Computed values

Within r2SCAN, an O atom (bonded to 1 In, 1 Ga and 1 Zn; 3.71 Å from the defect) at an O vacancy (charge +2; the missing O was bonded to 1 In and 2 Ga; nearest metals In at 1.9 Å, Ga at 2.5 Å, Ga at 2.6 Å, Ga at 3.0 Å and Ga at 3.3 Å) in amorphous mixed oxide of indium, gallium and zinc in the atomic proportions 2:3:1 (remark: not checked against measurements; a learned potential made the glass; without the cell's charged background, about 0.2 eV higher per unit of positive charge; with the core hole its sign may differ) is found to have an initial-state O 1s core-level binding energy shift relative to the O average in the defect-free film of 0.35 eV and an initial-state O 1s core-level shift (CLS) from the same atom's binding energy in the pristine structure of 0.09 eV. An O atom (bonded to 1 Ga and 3 Zn; 3.02 Å from the defect) at interstitial H (charge +1; as a hydroxyl; nearest metals Zn at 2.4 Å, Zn at 2.5 Å, Zn at 2.5 Å, Zn at 2.6 Å and Zn at 2.8 Å) in Ga-Zn-O in the amorphous phase (Ga:Zn at. ratio 1:5) was studied in r2SCAN (remark: not checked against measurements; a learned potential made the glass; includes a lasting rearrangement of the glass; without the cell's charged background, about 0.2 eV higher per unit of positive charge; with the core hole its sign may differ), where its initial-state O 1s core-level binding energy shift relative to the O average in the defect-free film equals -0.01 eV and its initial-state O 1s core-level shift (CLS) from the same atom's binding energy in the pristine structure equals 0.03 eV. Within r2SCAN, an O atom (bonded to 2 Ga and 2 Zn; 3.91 Å from the defect) at an O vacancy with one H 3.1 Å away (charge -1; as H on metal; the missing O was bonded to 2 Ga and 1 Zn; the metals nearest to the vacant site are In at 1.8 Å, Zn at 2.1 Å, Ga at 2.7 Å, In at 3.0 Å and Ga at 3.1 Å) in amorphous mixed oxide of indium, gallium and zinc in the atomic proportions 1:1:2 (remark: not checked against measurements; a learned potential made the glass; it may ionize in a larger cell; metals trap two of the electrons, and in HSE06 such forms are almost never as stable as charge +1; without the cell's charged background, about 0.2 eV higher per unit of positive charge; with the core hole its sign may differ) is found to have an initial-state O 1s core-level binding energy shift relative to the O average in the defect-free film of 1.28 eV and an initial-state O 1s core-level shift (CLS) from the same atom's binding energy in the pristine structure of -0.08 eV. An O atom (bonded to 2 In and 2 Zn; 3.45 Å from the defect) at an O vacancy holding one H (charge +1; as H on metal; the missing O was bonded to 1 In and 3 Zn; nearest metals Zn at 1.8 Å, Zn at 1.8 Å, Zn at 2.0 Å, In at 2.4 Å and Ga at 3.6 Å) in amorphous mixed oxide of indium, gallium and zinc in the atomic proportions 1:1:4 was studied in r2SCAN (remark: not checked against measurements; a learned potential made the glass; without the cell's charged background, about 0.2 eV higher per unit of positive charge; with the core hole its sign may differ), where its initial-state O 1s core-level binding energy shift relative to the O average in the defect-free film equals 0.80 eV and its initial-state O 1s core-level shift (CLS) from the same atom's binding energy in the pristine structure equals 0.00 eV.